Computed values

Compound, Symmetry, Theory, Result
SrGdAgS3, C2/m, r²SCAN, mean Bader charge on silver atoms 0.36 e; mean Bader charge on strontium atoms 1.55 e; mean Bader charge on gadolinium atoms 1.93 e; mean Bader charge on sulfur atoms -1.28 e
Ce2WN4, I4/mmm, r²SCAN, mean Bader charge on cerium atoms 1.97 e; mean Bader charge on tungsten atoms 2.51 e; mean Bader charge on nitrogen atoms -1.61 e
MgHfPd2Bi2, I-42d, r²SCAN, mean Bader charge on magnesium atoms 1.60 e; mean Bader charge on hafnium atoms 1.70 e; mean Bader charge on palladium atoms -1.26 e; mean Bader charge on bismuth atoms -0.40 e
Sr2YAu2, P4/mbm, r²SCAN, mean Bader charge on strontium atoms 1.30 e; mean Bader charge on yttrium atoms 0.87 e; mean Bader charge on gold atoms -1.73 e